DFT results

Zr5Si3B (P63/mcm) was studied in r²SCAN, where its magnetization M equals 0.0 μB per atom.